Calculated properties

DFT (r2SCAN) gives Ag16Ge7Hg8RuS32 (P1) a K0 of 57 GPa.

DFT-PBEsol predicts that Ga2MoTi3 (P-3m1) has a K0 of 155 GPa.

DFT (r2SCAN) gives Zn3In2O6 (P1) a K0 of 148 GPa.

r2SCAN+U+rVV10 gives NiMn3O8 (R-3m) a K0 of 80 GPa.

r2SCAN+rVV10 gives 2H-GaSb a K0 of 56 GPa. In experiments on GaSb (zincblende, F-43m), the bulk modulus is 57 GPa.

DFT (r2SCAN) predicts that Nb2Se3 (P2_1/m) has a K0 of 71 GPa.

DFT-PBEsol gives CGaTa2 MAX phase (P6_3/mmc) a K0 of 211 GPa.

DFT (r2SCAN) gives CaPbPd (Pnma) a K0 of 65 GPa.

DFT (r2SCAN) gives CsHgScTe3 (Cmcm) a K0 of 21 GPa.

DFT (r2SCAN) gives AgTiZr (I4mm) a K0 of 113 GPa.

DFT (r2SCAN) gives AuBa2Pt (Amm2) a K0 of 40 GPa.

DFT (r2SCAN) gives Zr4C3 (C2/m) a K0 of 176 GPa.

r2SCAN+rVV10 predicts that GdSiBr (P-3m1) has a K0 of 37 GPa.

DFT (r2SCAN) predicts that Al2PdZr (Cmcm) has a K0 of 137 GPa.

r2SCAN+rVV10 predicts that Cu16Mg7PdGe8Te32 (I-42m) has a K0 of 54 GPa.

DFT (r2SCAN) predicts that P2TeTh3 (P6_3/mmc) has a K0 of 100 GPa.

r2SCAN+rVV10 gives CaSb2Ti (R-3m) a K0 of 61 GPa.

DFT (r2SCAN) gives DyRhZn (Pnma) a K0 of 112 GPa.

r2SCAN+rVV10 gives Hf3OZn (Cmcm) a K0 of 165 GPa.

DFT (r2SCAN) gives AlNi3YZn (P2/m) a K0 of 134 GPa.

DFT (r2SCAN) gives InPd7 (I4/mmm) a K0 of 173 GPa.

DFT (r2SCAN) predicts that MoPt2Si3 (Pmc2_1) has a K0 of 208 GPa.

r2SCAN+rVV10 predicts that Ba3Hg2O (Cmcm) has a K0 of 28 GPa.

DFT (r2SCAN) predicts that Al2BaSi2 (I4/mmm) has a K0 of 50 GPa.